Computed values

crystal; space group; theory; density [g/cm³]; energy above competing phases [meV/atom]; cohesive energy [eV/atom]
RbAuBr3; C2/m, #12; r2SCAN+rVV10; 5.33; -8; 2.76